DFT results

crystal & space group & case & method & surface energy [J m-2] \\
\hline
Ag2InGaTe2Se2 & C2 & (20-1) surface & r²SCAN & 0.30 \\
ScFeGa5 & P4/mmm & (001)-oriented surface & r²SCAN & 1.23 \\
Y3SiS2 & Immm & (105) surface & r²SCAN+rVV10 & 1.03 \\
Nb4Fe4Si7 & I4/mmm & (101) surface & r²SCAN & 2.36 \\
CoIrBe2 & Fm-3m & (210)-oriented surface & r²SCAN & 2.54 \\
ThTaGe2 & Pnma & (203)-oriented surface & r²SCAN+rVV10 & 1.61 \\
beta-V2O(PO4) & I4_1/amd & (213)-oriented surface & r²SCAN & 1.36 \\
Ti8GeSi7 & P-1 & (1-11)-oriented surface & r²SCAN & 1.51 \\
Pa3Pd7P4 & C2/m & (10-1)-oriented surface & r²SCAN & 1.30 \\
Mo3Zn3N & Fd-3m & (331)-oriented surface & r²SCAN & 2.26 \\
TbAg4Cd & F-43m & (110) surface & r²SCAN & 1.07 \\
La2Pd3Au4 & Cmcm & (001)-oriented surface & r²SCAN & 1.01 \\